## ordered SrZr0.5Ti0.5O3 (P4/mmm)
PBE+U results
remark: doubtful: it includes the strain energy of another functional's geometry
enthalpy of mixing ΔH_mix from the Pm-3m end members SrTiO3 and SrZrO3: 10.83 meV atom⁻¹